Computed values

SnSeS, two-dimensional crystal, isotropic in-plane strain of +0.75% by PET-OMat-S (machine-learned potential) → energy relative to the unstrained cell 1.066 meV/atom, mean in-plane stress, positive in tension 0.550 N/m
rhombohedral AlGaLu2O6 (space group R3, No. 146) by SevenNet-0+D3(BJ) (machine-learned potential) → shear modulus (Hill average) 80.78 GPa, Young's modulus (Hill average) 212.0 GPa, elastic constant C11 321.7 GPa, elastic constant C12 152.5 GPa, elastic constant C13 127.5 GPa, elastic constant C33 252.2 GPa
trigonal WTiC (space group P3m1, No. 156) by PBEsol → volume 12 Å³ per atom
WSiC2 (space group P63mc), -1% biaxial strain in the (0001) plane by PBE → lattice constant a 3.077 Å, lattice constant c 11.32 Å, density 8.445 g/cm³, mean distance to the nearest neighbour 1.930 Å, shortest distance from Si to its first shell of neighbours 1.867 Å, longest distance from Si to its first shell of neighbours 1.958 Å